Computed values

Calculations on La₄SiSbSe₂ (Imma) with DFT-r2SCAN yield a N(E) within ~0.4 eV of EF of 0.361 states/eV per atom.
With DFT-PBEsol, we obtain for NiGa₃ (P4₂/mnm) a N(E) within ~0.4 eV of EF of 0.425 states/eV per atom.
Calculations on Ba₂SrRu₃O₉ (R3̄m) (at a pressure of 1.5 GPa) with DFT-PBEsol yield a N(E) within ~0.4 eV of EF of 0.585 states/eV per atom.
With DFT-PBEsol, we obtain for VMoF₆ (I4/mmm) (remark: doubtful) a N(E) within ~0.4 eV of EF of 0.443 states/eV per atom.
With DFT-PBEsol, we obtain for TiNb₁₁ (Cmmm) (-2% strain applied along the [100] axis) a N(E) within ~0.4 eV of EF of 1.431 states/eV per atom.
Calculations on VCrB4 (Pmma) with r²SCAN+rVV10 yield a N(E) within ~0.4 eV of EF of 0.359 states/eV per atom, a spin polarization near the Fermi level of 17.85 % and a maximum site-projected spin moment of 2.066 μ_B.
With rVV10, we obtain for HfTaNb₂S₈ (C2/m) (biaxially strained by +3% in the (100) plane, cell otherwise fixed) a N(E) within ~0.4 eV of EF of 0.458 states/eV per atom, a strain energy of 20.04 meV per atom and a mean in-plane normal stress in the tension-positive convention of 4.783 GPa.
With DFT-PBEsol, we obtain for LaCr₄Se₈ (R3̄m) (ferromagnetic (101̄0) planes stacked antiferromagnetically) a N(E) within ~0.4 eV of EF of 0.420 states/eV per atom, a maximum site-projected spin moment of 2.672 μ_B and an energy relative to the FM-initialized state of 8.25 meV per Cr atom.
Calculations on Sr₃MnN₃ (P6₃/m) (biaxially strained by +1% in the (0001) plane, cell otherwise fixed) with DFT-r2SCAN yield a N(E) within ~0.4 eV of EF of 0.404 states/eV per atom, a maximum site-projected spin moment of 1.397 μ_B, a strain energy of 0.996 meV per atom and a mean in-plane normal stress in the tension-positive convention of 1.134 GPa.
With r²SCAN+rVV10, we obtain for V₃Ti₂Se₇Te₃ (P3m1) (same cell size and shape as Hf₃Ti₂Se₇Te₃) a N(E) within ~0.4 eV of EF of 0.589 states/eV per atom, a spin polarization near the Fermi level of 57.02 % and a maximum site-projected spin moment of 1.629 μ_B.
Calculations on ordered ZrSe₁.₆Te₀.₄ (P3m1) (biaxial ε∥ = -2%, (0001) plane) with optB88-vdW yield a N(E) within ~0.4 eV of EF of 0.228 states/eV per atom.
Calculations on TaCuTe₅ (Cmcm) with BEEF-vdW (remark: doubtful) yield a N(E) within ~0.4 eV of EF of 0.431 states/eV per atom.
Calculations on TaMo₃SSe₇ (Pm) with vdW-DF2 yield a N(E) within ~0.4 eV of EF of 0.376 states/eV per atom.
With OFR2, we obtain for Ni3Pd (I4/mmm) (spins ferromagnetic) a N(E) within ~0.4 eV of EF of 1.334 states/eV per atom, a spin polarization near the Fermi level of -70.57 % and a maximum site-projected spin moment of 0.765 μ_B.
With MS2, we obtain for SrTi2O4 (Cmcm) a N(E) within ~0.4 eV of EF of 0.393 states/eV per atom.
Calculations on MnNi₅Ga₆ (Immm) (biaxially strained by +2% in the (001) plane, cell otherwise fixed) with DFT-HSE06 (remark: not the ground state; doubtful: it relaxed to a cell whose proportions differ from the given one's by over 8%) yield a N(E) within ~0.4 eV of EF of 0.271 states/eV per atom, a spin polarization near the Fermi level of -8.04 %, a maximum site-projected spin moment of 4.183 μ_B, a strain energy of 9.287 meV per atom and a mean in-plane normal stress in the tension-positive convention of 5.506 GPa.
With DFT-PBEsol, we obtain for Ni₆Pd₂Sn₃Sb (Pmm2) (+1% strain applied along the [001] axis) a N(E) within ~0.4 eV of EF of 0.654 states/eV per atom, a strain energy of 0.720 meV per atom and a uniaxial stress (tension positive) of 1.460 GPa.
Calculations on Zr2CrWTa4C8 (P-1) (+3% biaxial strain in the (001) plane, other dimensions held) with DFT-PBEsol yield a N(E) within ~0.4 eV of EF of 0.367 states/eV per atom, a spin polarization near the Fermi level of 3.87 %, a maximum site-projected spin moment of 2.017 μ_B, a strain energy of 42.67 meV per atom and a mean in-plane normal stress in the tension-positive convention of 19.20 GPa.
Calculations on Al₉Y₃N₂ (P3̄m1) with HSEsol yield a N(E) within ~0.4 eV of EF of 0.358 states/eV per atom.
Calculations on Nb₃HfO₈ (Pmmm) (+1% strain applied along the [100] axis) with DFT-r2SCAN yield a N(E) within ~0.4 eV of EF of 0.449 states/eV per atom, a strain energy of 0.981 meV per atom and a uniaxial stress (tension positive) of 2.474 GPa.
Calculations on Sr3CuRuO6 (C2/c) with DFT-r2SCAN yield a N(E) within ~0.4 eV of EF of 0.348 states/eV per atom, a spin polarization near the Fermi level of -33.76 % and a maximum site-projected spin moment of 1.690 μ_B.
Calculations on Ta₂Sn₃S₆Se₄ (P3m1) (at a pressure of 0.5 GPa) with OFR2 yield a N(E) within ~0.4 eV of EF of 0.276 states/eV per atom.
Calculations on Nb₄Mn₂Ir₄NiPtAl₄ (I4̄2m) with AM05 yield a N(E) within ~0.4 eV of EF of 0.593 states/eV per atom.
Calculations on Ta₃W₂Co (Cmmm) with BEEF-vdW yield a N(E) within ~0.4 eV of EF of 0.743 states/eV per atom, a spin polarization near the Fermi level of 11.20 % and a maximum site-projected spin moment of 1.006 μ_B.
Calculations on Mg₂GdAu (I4/mmm) with HSEsol yield a N(E) within ~0.4 eV of EF of 0.268 states/eV per atom, a shear modulus (VRH average) of 32.82 GPa, a VRH Young's modulus of 84.73 GPa, a highest Γ-point phonon frequency of the simulation cell of 270.8 1/cm, a maximum site-projected spin moment of 7.295 μ_B and a Poisson's ratio νH in the Hill approximation of 0.291.
With DFT-r2SCAN, we obtain for TaNb2Mn3 (I4/mmm) a N(E) within ~0.4 eV of EF of 0.316 states/eV per atom.
Calculations on ZrB₁₂ (Fm3̄m) (biaxial ε∥ = +1%, (001) plane) with DFT (LDA) yield a N(E) within ~0.4 eV of EF of 0.103 states/eV per atom.
Calculations on Ge5Si5C2 (Cm) (+2.4% uniaxial strain along [010], other dimensions held) with DFT-PBEsol yield a N(E) within ~0.4 eV of EF of 0.167 states/eV per atom, a strain energy of 3.931 meV per atom and a uniaxial stress (tension positive) of 3.187 GPa.
Calculations on Al₂TaC₂ (C2/m) (Immm-type ordering) with vdW-DF-cx yield a N(E) within ~0.4 eV of EF of 0.424 states/eV per atom.
With DFT-PBEsol, we obtain for Cu2ZnSnS3Se (Cc) (+2% biaxial strain in the (001) plane) a N(E) within ~0.4 eV of EF of 0.316 states/eV per atom, a strain energy of 5.049 meV per atom and a mean in-plane normal stress in the tension-positive convention of 2.097 GPa.
With DFT-PBEsol, we obtain for MgTaPtAu (P4/nmm) a N(E) within ~0.4 eV of EF of 0.572 states/eV per atom.
Calculations on MgPd₄O₈ (R3̄m) (under +2.4% shear between [112̄0] and [11̄00]) with DFT-PBEsol (remark: doubtful: the cells may differ in a second way, such as a distortion that only some of them made, so their differences needn't come from the stated change) yield a N(E) within ~0.4 eV of EF of 0.505 states/eV per atom.